Computed values

Q: What does r2SCAN give for Ru substituting for Al at the Σ7 (321)[-111] symmetric tilt grain boundary in CsCl-type RuAl (one antisite atom per 1.00 nm²) (remark: not checked against measurements)?
A: The min E_seg vs. substitutional solute in bulk RuAl (E_seg < 0: segregation favored) is -0.30 eV.